Task: estimate the r2SCAN+rVV10 result for Cr<sub>2</sub>S<sub>5</sub>Y<sub>2</sub> (space group P2<sub>1</sub>).
Answer: enthalpy of formation -1.72 eV atom⁻¹

Task: estimate the r2SCAN+rVV10 result for Co3Bi (space group P4/nmm) (remark: the magnetic order is undecided).
Answer: maximum on-site magnetic moment 1.87 μ_B, saturation magnetization 0.93 T, modulus of the electron spin polarization P(E<sub>F</sub>) 35 % and energy of the lowest non-ferromagnetic order relative to the ferromagnetic state 1 meV per magnetic atom

Q: What does r2SCAN+rVV10 give for As<sub>2</sub>SnV (space group P6<sub>3</sub>/mmc)?
A: The enthalpy of formation is -0.14 eV atom⁻¹.

Task: estimate the r²SCAN result for Al<sub>6</sub>Fe<sub>3</sub>MoSi<sub>2</sub> (10-11) (space group R-3m).
Answer: specific surface energy 1.57 J m⁻²

Q: What does r²SCAN give for PtSi<sub>4</sub>Zr<sub>4</sub> (11-1) (space group P2<sub>1</sub>/c)?
A: The work function is 3.49 eV.

Task: estimate the r²SCAN result for FeGe<sub>3</sub>Mn<sub>3</sub> (space group Cmc2<sub>1</sub>).
Answer: D<sub>calc</sub> 6.92 g/cm3, E<sub>hull</sub> (compound itself excluded from the hull) 59 meV atom⁻¹, E<sub>coh</sub> per atom 3.81 eV atom⁻¹ and N(E<sub>F</sub>) 0.35 per eV per atom

Q: What does r2SCAN+U give for Cu<sub>4</sub>FeO<sub>6</sub>Ti (space group Cm)?
A: The D<sub>calc</sub> is 5.36 g/cm3 and the E<sub>hull</sub> (compound itself excluded from the hull) is 25 meV atom⁻¹.

Q: What does GW (G0W0@HSE06) give for CdCs<sub>2</sub>O<sub>4</sub>Pb (space group I-4)?
A: The calculated E<sub>g</sub> is 3.19 eV.